a 6-atom W cluster on bare α-Al2O3(0001) (lowest form found, unreacted with the surface) was studied in r²SCAN+rVV10 (remark: this method missed its lab check), where its binding energy per atom relative to isolated adatoms (positive = bound) equals 3.14 eV, its reaction energy for cluster(N) → cluster(N−1) + isolated adatom, all adsorbed equals 4.09 eV, its energy per atom above the bulk-metal reference equals 2.97 eV, its binding energy per atom relative to free atoms (positive = bound) equals 5.39 eV, its binding energy relative to separate adsorbed clusters of 4 and 2 atoms (positive if bound) equals 4.96 eV and its binding energy relative to separate adsorbed clusters of 3 and 3 atoms (positive if bound) equals 5.00 eV.